crystal, space group, system, method, result
AuInGa2, P4/mmm, on the lattice of AuInSn2, HSE, frequency of the lowest Γ-point optical mode (negative values denote imaginary frequencies) -27.66 cm^-1
orthorhombic AuSbS2, Pnma, -, r2SCAN+D3(BJ), mean atomic volume 23.1 A^3/atom